{"compound": "Hf3Zr3Si2O16", "space_group": "F222", "method": "GGA-PBE", "remark": "doubtful: it includes the strain energy of another functional's geometry", "Zr3SiO8–Hf3SiO8 mixing energy (P-43m endmembers as reference) [meV atom⁻¹]": 0.342}
{"compound": "Hf5ZrSi2O16", "space_group": "I-4m2", "method": "GGA-PBEsol", "Zr3SiO8–Hf3SiO8 mixing energy (P-43m endmembers as reference) [meV atom⁻¹]": 0.352}